First-principles data

| crystal | space group | theory | formation enthalpy [eV atom⁻¹] |
|---|---|---|---|
| Ag3ZrTe4 | P-43m | r2SCAN meta-GGA | -0.41 |